First-principles data

ωB97M-V/SMD//B3LYP-D4 gives the intermediate in the aqueous oxidation of the Ge-H bond of Ge(SiH3)F2-H (a cluster model of SiGe) by peracetic acid (3 further explicit waters, etchant at 1 mol/L, multistep oxidation; at this point: adduct) a Wiberg bond index (WBI) for the Ge-H bond to the departing group of 0.90, an IAO partial charge of the central Ge of 1.09 e, a partial charge on the leaving hydrogen from intrinsic atomic orbital analysis of -0.10 e and a Wiberg index of the Ge–O bond just formed of 0.37.